Calculated properties

[LAK + defect scattering theory] Ru (P63/mmc), I on Ru's site: residual resistivity in the dilute limit (averaged over directions) = 9.83 μΩ cm per at.%
[r²SCAN with a full core hole] a-InGaZnO4 (cooling rate 270 K/ps), O atom (neighbours Zn at 1.84 Å (which has 3 O), Ga at 1.89 Å (5 O), Zn at 1.92 Å (4 O)), pristine, quenched model 2, 1 eV broadening, energies calibrated against the measured ZnO peak (remark: such values missed their lab check; a learned potential made the glass): onset of the O K-edge absorption (where the cross-section reaches 0.25 Mb) = 531.73 eV, centroid of the O K-edge absorption (over 528 to 548 eV) = 539.23 eV, peak energy of the O K-edge absorption (1st of 4 peaks) = 534.2 eV, peak energy of the O K-edge absorption (2nd of 4 peaks) = 539.3 eV, peak energy of the O K-edge absorption (3rd of 4 peaks) = 543.2 eV, peak energy of the O K-edge absorption (4th of 4 peaks) = 545.3 eV
[ωB97M-V//ωB97X-D3(BJ)] gaseous MoO2EtCl, name: chloro(ethyl)dioxomolybdenum: change in the cation's energy on relaxing from the neutral's geometry = -0.69 eV, change in the anion's energy on relaxing from the neutral's geometry = -0.63 eV
[HSE06] a-Al2O3-coated a-InGa3Zn2O8, Ga atom (bonded to 4 O at 1.79 to 2.09 Å and 1 Cl at 2.52 Å; bonded to the added Cl; 0.5 Å into the amorphous InGa3Zn2O8 from the interface) at an O vacancy with added Cl (charge +1; 0.8 Å into the amorphous InGa3Zn2O8 from the interface) in a stack (remark: one small model of the interface): intrinsic-atomic-orbital (IAO) charge of Ga (ground state) = 1.03 e
[r²SCAN+rVV10] Ti(OiPr)4 adsorbed on TiN(111), with a full layer of NH in the places of the next N, coverage 0.68 per nm², intact (remark: an idealized termination): net Bader charge on the adsorbate = -0.02 e, work function change on adsorption = -0.25 eV
[ωB97M-V] gas-phase reaction In(NMe2)3 + H2S → In(NMe2)2(SH) + HNMe2: magnitude of the transition state's imaginary frequency = 290 cm-1, S-H distance in the transition state (breaking bond) = 1.448 Å, In-N distance in the transition state (breaking bond) = 2.114 Å, N-H distance in the transition state (forming bond) = 1.679 Å, In-S distance in the transition state (forming bond) = 2.863 Å
[optB88-vdW//r²SCAN+rVV10] bare W(110), reaction Mo(CO)6 → Mo(CO)5* + CO* at a full inhibitor layer of octylphosphonic acid (bound by OctPO3H2 → PC8H18O3* + ½ H2; 5.4 per nm²), less one molecule per cell,, 1.48 nm² cell (remark: not checked against measurements; the inhibitors move aside, over an unknown barrier; the reference layer relaxed to a lower form; the top may be a constrained point on the way into the layer): transition-state energy (relative to the separated reactants) = 3.54 eV, shift of the transition-state energy by the inhibitor (inhibited less uninhibited surface, each at its best site) = 8.04 eV
[HSE06] B-Ta2O5 (C2/c), Si on Ta's site (remark: not checked against measurements): highest stable charge = 3 e, lowest stable charge = -1 e
[rev-vdW-DF2] Si(111) with 100% of its topmost atoms present as Si–H (one H each), band of the antisymmetric deformation of CH3 bonded to C (mixed with the scissor of CH2 bonded to C and N; 7 modes per cell) at the reacting site after the step Si-H* + Hf(NEtMe)4 → Si-Hf(NEtMe)3* + HNEtMe, 1.2 nm² supercell (remark: not checked against measurements; the product may have lower forms): infrared intensity (per cell, field normal to the surface) = 1.0 km/mol
[rev-vdW-DF2] reaction C2H2* → 2 CH* on Ir(111) precovered with 7.8 CH per nm², 1.03 nm² surface supercell (remark: this method missed its lab check on clean surfaces' barriers; the barrier may be too high, as the path starts above the reactants' lowest state; the clean surface's value is doubtful): energy of the transition state less that on the clean surface, both relative to the gas = 1.34 eV
[DD-PBE0 on HSE06 geometries] wurtzite GaN, Na_Ga, charge -1, spin 1/2, about Cs symmetry, nucleus: Ga with 4 N at 1.93 to 1.94 Å, 1.94 Å from the atom with the most spin, mean of 2 alike: quadrupole coupling eQVzz/h of ⁶⁹Ga = 14.5 MHz, net spin on the atom (in its Voronoi cell) = -0.006 electrons
[transition-state theory on r²SCAN+rVV10] single Ru adatom on Mo(110) with Si in a quarter of its top layer (remark: not checked against measurements; the added element's arrangement is assumed): rate per path of hopping in the easiest direction (25 °C) = 0.00013 s⁻¹, rate per path of hopping in the easiest direction (100 °C) = 0.26 s⁻¹, rate per path of hopping in the easiest direction (250 °C) = 1500 s⁻¹, rate per path of hopping in the easiest direction (400 °C) = 180000 s⁻¹
[rev-vdW-DF2 with HSE06 band edges] 3R-MoS2 (R3m), interstitial N, with the pure elements as reservoirs (remark: a lower state may be missing; not checked against measurements): formation energy with Fermi level in mid gap = 2.37 eV, most stable charge with Fermi level in mid gap = -1 e
[vdW-DF2] enol of 2,4-pentanedione on the clean copper (100) surface, molecular adsorption, coverage 0.99 nm⁻² (remark: the same calculation in r2SCAN+rVV10 missed its lab check): adsorption energy (negative if bound) = -0.54 eV
[a collision-limit estimate on ωB97M-V//PBE0-D3(BJ)] gas-phase reaction ScH3 → ScH2 + H (remark: not checked against measurements): log10 of an upper bound on the high-pressure rate constant in s⁻¹ (200 °C) = -16.0, log10 of an upper bound on the high-pressure rate constant in s⁻¹ (300 °C) = -10.4, log10 of an upper bound on the high-pressure rate constant in s⁻¹ (400 °C) = -6.4
[optB88-vdW//rev-vdW-DF2] elementary step Rh(cyclo[C(CHCH3)CHCHCHCH])(ads) → Rh(ads) + cyclo[C(CHCH3)CHCHCHCH](ads) on the Rh(211) surface (remark: the same calculation in rev-vdW-DF2 missed its lab check; close to its periodic image, so may depend on the cell's size): activation barrier from the adsorbed reactant = 0.46 eV